DFT results

- 4H-silicon carbide, V(Si)–Cl(C) center, 4H polytype, charge +1, spin 1, on the hexagonal site of Si and the quasi-cubic site of C, about Cs symmetry, nucleus: Si with 4 C at 1.82 to 1.91 Å, 4.52 Å from the atom with the most spin: HSE (remark: the isotropic part lacks core polarization) weakest principal silicon-29 hyperfine coupling 8.65 MHz, median-magnitude eigenvalue of A(²⁹Si) 10.7 MHz, ²⁹Si A-tensor eigenvalue of greatest magnitude 11.4 MHz